Calculated properties

Compound, System, Method, Remark, Al-Cl bond length (min) [angstrom], d_max(Al–Cl) [angstrom], Shortest Al–O bond length to the surface [angstrom], Longest Al–O(surf) bond length [angstrom], Height above the topmost non-hydrogen atom of the adsorbate-free surface [angstrom]
"hydroxylated β-Ga2O3(010), with 5.8 terminal OH and 5.8 bridging OH per nm²", "Al atom (in AlCl2; bonded to 2 Cl, and to 3 O of the surface) of the adsorbed product of the step O-H* + AlCl3 → O-AlCl2* + HCl, coverage 0.73 per nm²", r2SCAN+rVV10, the product may have lower forms, 2.20, 2.30, 1.82, 1.86, 0.0